With r²SCAN, we obtain for arsenic on the gallium site near the interface of Al$_{2}$O$_{3}$ on cation-terminated In$_{0.5}$Ga$_{0.5}$As(001) (0.6 Å into the In$_{0.5}$Ga$_{0.5}$As from interface 1, its upper cation-terminated (001) face against Al$_{2}$O$_{3}$) (remark: one site in one model; shallow levels aren't counted) a stable charge with the Fermi level at the VBM of In0.5Ga0.5As of 2 e and a stable charge with the Fermi level at the CBM of In0.5Ga0.5As of 0.00 e.
With TASK, we obtain for Ga on As's site near the interface of pseudomorphic In0.5Ga0.5As on InP(001) (9.6 Å into the In0.5Ga0.5As from interface 2, at a site bonded to 2 Ga + 2 In) (remark: one site in one model; shallow levels aren't counted) a stable charge with the Fermi level at the VBM of In0.5Ga0.5As of 0.00 e and a stable charge with the Fermi level at the CBM of In0.5Ga0.5As of -2 e.